Computed values

At the LDA level, Mg4Zn2S4TeSe (space group Cm) (remark: doubtful: it includes the strain energy of another functional's geometry) shows an energy of mixing from Mg2ZnS2Se and Mg2ZnS2Te in the Cmc21 structure of 4.379 meV/atom.